* rhombohedral NaSiB₃ [R-3m]: DFT (r2SCAN) compression modulus 112 GPa